Computed values

PBEsol on HSE06 geometries gives the Ba_Hf-Cuᵢ associate in baddeleyite-type hafnium oxide (charge 0, spin 1/2, about C1 symmetry, nucleus: Ba with 7 O at 2.35 to 2.62 Å, part of the defect, 3.13 Å from the atom with the most spin) (remark: the sign means little, as η is near 1) a Ba-137 NQCC of -81.9 MHz.